Q: What does HISS give for substitutional Fe on the Ga site near the a-SiO2/a-InGaZnO4 interface, model 2 (4.1 angstroms inside the InGaZnO4 (amorphous) from interface 1) (remark: one site in one model; the glass itself may hold the carrier; the same calculation in HSE06 missed its lab check)?
A: The (+1/0) charge transition level above the a-InGaZnO4 VBM is 0.69 eV.

Task: estimate the HISS result for a Ga vacancy with added H near the interface of amorphous Al2O3 on amorphous InGaZnO4 (2.2 Å into the amorphous InGaZnO4 from interface 1) (remark: one site in one model; a metastable level in HSE06; the glass itself may hold the carrier; the passivant doesn't stay bonded at the defect; includes a wider rearrangement of the stack; an unsure charge correction; its depth differs with its charge; the same calculation in HSE06 missed its lab check).
Answer: (0/-1) charge transition level above the a-InGaZnO4 VBM 2.81 eV